{"formula": "GeSi2O6", "sg": "C222, No. 21", "case": "+1% biaxial strain in the (100) plane", "xc": "PBEsol", "remark": "doubtful", "shortest distance from Ge to its first shell of neighbours [Å]": 1.752, "longest distance from Ge to its first shell of neighbours [Å]": 1.752}
{"formula": "La3ScGe3", "sg": "P-6m2, No. 187", "case": "at 4.5 GPa", "xc": "PBE", "volume [Å³ per atom]": 27.2}
{"formula": "Pt3N", "sg": "P6322, No. 182", "xc": "r2SCAN", "formation energy [eV per atom]": 0.69}
{"formula": "L10 AuAg", "sg": "P4/mmm", "xc": "PBE+D3(BJ)", "lowest optical phonon at the zone centre (negative if imaginary) [cm⁻¹]": 101.9}
{"formula": "Cu2ZnSnO4", "sg": "P-3m1, No. 164", "xc": "PBEsol", "density of states within about 0.2 eV of the Fermi level [states/eV per atom]": 0.578}
{"formula": "rhombohedral germanium telluride", "case": "-1.5% biaxial strain in the (11-20) plane, other dimensions held", "xc": "PBEsol", "lowest optical phonon at the zone centre (negative if imaginary) [cm⁻¹]": 68.53}
{"formula": "CrMoO6", "sg": "P4/n", "xc": "PBE", "remark": "doubtful", "formation energy [eV per atom]": -1.69}
{"formula": "RuCo2NiSi8", "sg": "Cm, No. 8", "case": "at 4 GPa", "xc": "r2SCAN", "volume [Å³ per atom]": 12.9}
{"formula": "omeiite (OsAs2)", "case": "+1.5% biaxial strain in the (010) plane", "xc": "PBE", "mean electron effective mass [electron masses]": 0.30}
{"formula": "ferroelectric LiTaO3", "sg": "R3c", "case": "-1.2% biaxial strain in the (0001) plane", "xc": "PBEsol", "lowest optical phonon at the zone centre (negative if imaginary) [cm⁻¹]": 141.6}
{"formula": "delafossite PtCoO2", "xc": "PBEsol", "volume [Å³ per atom]": 10.1}
{"formula": "Ni3SO6", "sg": "R3, No. 146", "xc": "SevenNet-0 (machine-learned potential)", "remark": "not the ground state", "elastic constant C44 [GPa]": 64.14, "Poisson's ratio (Hill average)": 0.330, "longitudinal speed of sound in a polycrystal [km/s]": 6.951, "transverse speed of sound in a polycrystal [km/s]": 3.501, "elastic Debye temperature [K]": 555.9}